Calculated properties

Mn at the Σ3 (111)[1-10] symmetric tilt grain boundary in bcc Mo (1.45 solute atoms per nm²) was studied in r²SCAN (remark: this method missed its lab check), where its segregation energy from its most stable site in bulk Mo (negative if bound) (most stable site) equals -0.56 eV.